Compound & Space group & Case & Functional & Remark & Work function φ [eV] & expt. \\
\hline
HfSn$_3$Te$_4$S$_4$ & - & nanosheet & DFT (PBEsol) & doubtful & 5.3 & - \\
ZrHf$_3$O$_8$(100) surface & #65 & 3.4 Å slab & r2SCAN meta-GGA & - & 5.9 & - \\
WMoSi$_4$(110) surface & #74 & 3.9 Å slab & DFT (PBEsol) & - & 4.9 & - \\
LaIrGe$_3$(100) surface & #107 & 8.9 Å slab & rev-vdW-DF2 & - & 4.2 & - \\
YGaPb(10-10) surface & #189 & 6.6 Å slab & DFT-LDA & - & 3.4 & - \\
LaYSi(100) surface & #139 & 4.4 Å slab & DFT (PBEsol) & - & 2.7 & - \\
LiMg$_2$Ag(110) surface & #225 & 11.8 Å slab & WC & - & 3.9 & - \\
MoAl$_{12}$(001) surface & #204 & 11.3 Å slab & DFT (PBEsol) & - & 4.1 & - \\
Li$_2$Zn(11-20) surface & #160 & 10.0 Å slab & DFT (PBE) & - & 2.8 & - \\
C14 Mg2Y & P63/mmc & (10-10) surface, 10.4 Å film & DFT (PBE) & - & 3.4 & - \\
TiCuAl$_2$(100) surface & #44 & 4.1 Å slab & DFT (PBE) & - & 4.1 & - \\
face-centered cubic Cu(111) surface & - & 4.2 Å slab & r2SCAN meta-GGA & - & 4.7 & work function 4.94 eV (fcc, single crystal, (111) face, photoemission) \\